Calculated properties

r²SCAN run on low-density a-InGaZnO4 (ρ = 5.53 g/cm³), Zn atom (neighbours O at 1.94, 1.99, 2.02 and 2.07 Å; H at 1.67 Å; nearest metal Ga at 2.91 Å; 1.67 Å from the defect) at interstitial H (charge 0; as H on metal; nearest metals Zn at 1.7 Å, Zn at 1.7 Å, Ga at 3.0 Å, Zn at 3.3 Å and In at 3.4 Å) (remark: a learned potential made the glass; the structure isn't a minimum in HSE06; this form is never the stable one in HSE06) finished: l = 0 component of the spin population in the atom's PAW augmentation sphere = -0.001 electrons, p-orbital spin population in the atom's PAW sphere = 0.010 electrons, spin-up minus spin-down d occupation in the atom's PAW sphere = 0.078 electrons